DFT results

Formula & Space group & Method & Remark & Result \\
\hline
Ta2N(0001) (P-31m) on top of AlSb(111)B (F-43m) & - & r2SCAN+rVV10 & this method failed a lab check: work of separation & work of separation 3.33 J/m2 \\
Sn(110) (I41/amd) on top of AlF3(0001) (R-3c) & - & r2SCAN+rVV10 & this method failed a lab check: work of separation & work of separation 0.357 J/m2 \\
Ti(0001) (P63/mmc) on top of Mg4Nb2O9(0001) (P-3c1) & - & r2SCAN+rVV10 & this method failed a lab check: work of separation & work of separation 2.73 J/m2 \\
I4/mmm ZrAl3(001) on P-4m2 HgCdTe2(001) [zincblende (100)] & - & r2SCAN+rVV10 & - & smallest cross-interface atomic separation 2.84 Å; interface dipole Δ -0.0474 eV \\
ZrC(100) (Fm-3m) on top of BaGeO3(001) (P212121) & - & r2SCAN+rVV10 & - & smallest cross-interface atomic separation 2.27 Å; interface dipole Δ 2.30 eV \\
Ge8Te7Se & No. 160 & an estimate of the branch point (r2SCAN+rVV10) & - & charge neutrality level above the VBM -0.34 eV \\
PtSSe on Mo0.25W0.75S2 & - & HSE06 with r2SCAN's spin-orbit shift & - & theoretical band gap of Mo0.25W0.75S2 2.05 eV; theoretical band gap of PtSSe 2.11 eV \\
vertical Mo0.25W0.75Te2/SnSe2 heterostructure of monolayers & - & r2SCAN+rVV10 with HSE06 band edges & unreliable, as it has next to no gap; this method failed a lab check: barrier for holes & valence-band offset (SnSe2 minus Mo0.25W0.75Te2) -1.31 eV \\
Ba2ZnN2(001) (I4/mmm)/SnO2(110) (P42/mnm) stack, fit 2 & - & r2SCAN+rVV10 with HSE06 band edges & - & valence-band offset (Ba2ZnN2 minus SnO2) 3.23 eV; conduction-band offset (Ba2ZnN2 minus SnO2) 1.56 eV \\
Os(10-10) contact to 1L-α-In2Se3 (octahedral In down) & - & r2SCAN+rVV10 with HSE06 band edges & the sheet didn't stay whole; this method failed a lab check: a barrier's change between two contacts, against spectra & n-type Schottky barrier height 0.115 eV; p-type Schottky barrier height 1.42 eV \\
BeS(110) (F-43m) on top of SiO2(01-11) (P3221) & - & r2SCAN+rVV10 & - & work of separation 0.601 J/m2; smallest cross-interface atomic separation 1.50 Å; interface dipole Δ -0.395 eV \\
Mo5Ge3(101) (I4/mcm) on top of Ru(0001) (P63/mmc) & - & r2SCAN+rVV10 & - & work of separation 4.60 J/m2; smallest cross-interface atomic separation 2.50 Å; work function difference (Mo5Ge3 minus Ru) -0.506 eV \\
Cmcm VB(010) on P-6m2 WC(10-10) & - & r2SCAN+rVV10 & - & work of separation 7.05 J/m2; smallest cross-interface atomic separation 2.12 Å; work function difference (VB minus WC) -1.11 eV \\
SrMg(100) (Pm-3m) on top of TaN(11-20) (P-62m) & - & r2SCAN+rVV10 & - & smallest cross-interface atomic separation 2.04 Å \\
Fm-3m Ag(111) on P42/nmc HfO2(001) & - & r2SCAN+rVV10 & - & smallest cross-interface atomic separation 2.36 Å; interface dipole Δ -0.0140 eV \\
AgAlO2(10-10) (P63/mmc)/InP(100) (F-43m) stack, fit 2 & - & r2SCAN+rVV10 with HSE06 band edges & - & valence-band offset (AgAlO2 minus InP) -1.62 eV; conduction-band offset (AgAlO2 minus InP) -0.123 eV \\
Pmn21 Cu2MgSiS4(110) on F-43m TbNiSb(100) & - & r2SCAN+rVV10 with HSE06 band edges & 4f levels left out & valence-band offset (Cu2MgSiS4 minus TbNiSb) -1.66 eV; conduction-band offset (Cu2MgSiS4 minus TbNiSb) 1.00 eV \\
bilayer Ta3SeI7 & - & r2SCAN+rVV10 & - & work of separation 0.274 J/m2; ks 12.1 GPa/nm; interlayer gap between outermost atomic planes 3.16 Å \\
TiAl(101) (P4/mmm) on top of GaPO4(10-10) (P3121), fit 3 & - & r2SCAN+rVV10 with HSE06 band edges & this method failed a lab check: a barrier's change between two metals on one substrate & n-type Schottky barrier height 0.615 eV; p-type Schottky barrier height 6.10 eV \\
vertical PtS2/MoSSe heterostructure of monolayers & - & r2SCAN+rVV10 with HSE06 band edges & this method failed a lab check: barrier for holes & valence-band offset (MoSSe minus PtS2) 1.24 eV \\
LiPd(0001) (P-6m2) on top of KO(111) (Cmce), fit 2 & - & r2SCAN+rVV10 & this method failed a lab check: work of separation & work of separation 0.571 J/m2 \\
a-HfO2/Ni3Ir interface & - & r2SCAN with HSE06 band edges & a learned potential made the glass; doubtful & p-type Schottky barrier height 3.46 eV \\
PbTe(111) (Fm-3m)/Cs2S3(110) (Cmc21) stack & - & r2SCAN+rVV10 with HSE06 band edges & - & valence-band offset (PbTe minus Cs2S3) 0.418 eV; conduction-band offset (PbTe minus Cs2S3) -1.61 eV \\
vertical In2Se3-tet/PtSeS heterostructure of monolayers & - & HSE06 with r2SCAN's spin-orbit shift & - & theoretical band gap of PtSeS 2.11 eV; theoretical band gap of In2Se3-tet 1.50 eV \\
PrOCl(001) (P4/nmm) on top of Ge(100) (Fd-3m), fit 2 & - & r2SCAN+rVV10 & - & work of separation 0.383 J/m2; smallest cross-interface atomic separation 2.68 Å; interface dipole Δ -0.0615 eV \\
Ge/Si0.25Ge0.75 interface (substrate: Ge(110)) & - & HSE06+SOC & - & conduction-band offset (Si0.25Ge0.75 minus Ge) -0.0311 eV; valence-band offset (Ge minus Si0.25Ge0.75) 0.165 eV; theoretical band gap of Ge 0.716 eV; theoretical band gap of Si0.25Ge0.75 0.850 eV \\
Fe3Si(111) (Fm-3m) on top of BaF2(111) (Fm-3m) & - & r2SCAN+rVV10 & this method failed a lab check: work of separation & work of separation 0.665 J/m2 \\
C2/m SrBi2O4(100) on F-43m BN(100), fit 2 & - & r2SCAN+rVV10 & - & work of separation 1.94 J/m2; smallest cross-interface atomic separation 1.36 Å; interface dipole Δ -2.56 eV \\
LaSe(100) (Fm-3m) on top of SiO2(001) (I-42d) & - & r2SCAN+rVV10 with HSE06 band edges & this method failed a lab check: a barrier's change between two metals on one substrate & n-type Schottky barrier height 2.58 eV; p-type Schottky barrier height 5.25 eV \\
Al(100) (Fm-3m) on top of Hf3AlN(001) (Cmcm), fit 2 & - & r2SCAN+rVV10 & - & work of separation 2.89 J/m2; smallest cross-interface atomic separation 2.65 Å; work function difference (Al minus Hf3AlN) 0.266 eV \\
P42/mnm MgSb2O6(100) on I4/mmm Ba2SnO4(001) & - & r2SCAN+rVV10 & - & work of separation 0.453 J/m2; smallest cross-interface atomic separation 2.71 Å; interface dipole Δ 1.99 eV \\
Fm-3m Pt(111) on P4/mmm NbRu(101) & - & r2SCAN+rVV10 & - & work of separation 5.26 J/m2; smallest cross-interface atomic separation 2.55 Å; work function difference (Pt minus NbRu) 1.30 eV \\